Computed values

Compound  Symmetry  Case  Functional  Remark  Result
Fe₂O₄Y  P2/m  cobalt atom occupying an iron lattice site, site fraction 1/8  HISS  -  total spin magnetic moment of the cell 1 μ_B
Cd4Al6O12Te  I-43m  Pb substituting for Al, 1 in 12  r²SCAN  -  total spin magnetic moment of the cell 1 μ_B; largest atomic spin magnetic moment 0.147 μ_B
YVO4  I41/amd  Dy substituting for Y, 1 in 6  MS-PBEl  -  total spin magnetic moment of the cell 5 μ_B; largest atomic spin magnetic moment 4.826 μ_B
Al6P4AsSb  Pm  neutral As vacancy, 48-atom cell  LDA  doubtful: the moment doesn't fit the electron count, so bands are partly filled on this k-mesh  total spin magnetic moment of the cell 0.695 μ_B; largest atomic spin magnetic moment 0.071 μ_B
Ga₃In₅S₃Se₅  P3m1  mercury atom occupying a gallium lattice site (site 2 of 3), 11.1% Hg doping  r2SCAN+D3(BJ)  doubtful  total spin magnetic moment of the cell 0.125 μ_B; largest atomic spin magnetic moment 0.011 μ_B
Ba₂O₃Zn  C2/c  gold atom occupying a zinc lattice site, site fraction 1/4  GGA-PBEsol  -  total spin magnetic moment of the cell 1 μ_B; largest atomic spin magnetic moment 0.288 μ_B
ordered Cs₁.₅Na₁.₅As  R3̄m  silicon atom occupying an arsenic lattice site, site fraction 1/8  TASK  -  total spin magnetic moment of the cell 1 μ_B; largest atomic spin magnetic moment 0.245 μ_B
Sb₂SnTe₄  R3̄m  niobium atom occupying an antimony lattice site, site fraction 1/8  LDA  -  total spin magnetic moment of the cell 1.995 μ_B; largest atomic spin magnetic moment 1.271 μ_B
GdOSn  P4/nmm  chlorine atom occupying an oxygen lattice site, site fraction 1/8  r²SCAN  doubtful  total spin magnetic moment of the cell 55.97 μ_B
P₃Rb₂  Fmmm  neutral hydrogen interstitial, 30 atoms per supercell  v2-sregTM  -  total spin magnetic moment of the cell 1 μ_B; largest atomic spin magnetic moment 0.107 μ_B
BaCu2S2  I4/mmm  La substituting for Ba, 1 in 5  LDA  doubtful  total spin magnetic moment of the cell 0.406 μ_B; largest atomic spin magnetic moment 0.090 μ_B
ZnTe  F-43m  Nb substituting for Zn, 1 in 16  PBEsol+U  -  total spin magnetic moment of the cell 2.922 μ_B; largest atomic spin magnetic moment 1.716 μ_B
galena (PbS)  -  tantalum atom occupying a lead lattice site, site fraction 1/16  r²SCAN  doubtful: the moment doesn't fit the electron count, so bands are partly filled on this k-mesh  total spin magnetic moment of the cell 1.309 μ_B; largest atomic spin magnetic moment 0.853 μ_B
CsPSSe2  Immm  Bi substituting for Se, 1 in 16  r²SCAN  -  total spin magnetic moment of the cell 1 μ_B; largest atomic spin magnetic moment 0.284 μ_B
Br₂I₂Pt  Cmmm  selenium atom occupying an iodine lattice site, site fraction 1/10  ωB97X  -  total spin magnetic moment of the cell 1 μ_B; largest atomic spin magnetic moment 0.589 μ_B
Rb2MgMnF6  P4/mmm  Ca substituting for Mg, 1 in 4  r²SCAN  not the ground state  total spin magnetic moment of the cell 20 μ_B; largest atomic spin magnetic moment 4.395 μ_B